DFT results

Within transition-state theory on rev-vdW-DF2//r2SCAN+rVV10, tris(methylcyclopentadienyl)yttrium adsorbed on amorphous HfO2 film surface with an areal OH density of 6.7/nm² (1.19 nm² cell) (remark: not checked against measurements; crowded by its periodic images; one patch of a glass that a learned potential made) is found to have an Arrhenius E_des for intact molecular desorption at 250 °C of 1.22 eV, a 150 °C rate constant for desorption as the intact molecule, as log10(k/s⁻¹) of 5.2, a 250 °C rate constant for desorption as the intact molecule, as log10(k/s⁻¹) of 8.0, a 350 °C rate constant for desorption as the intact molecule, as log10(k/s⁻¹) of 9.9 and a 450 °C rate constant for desorption as the intact molecule, as log10(k/s⁻¹) of 11.2.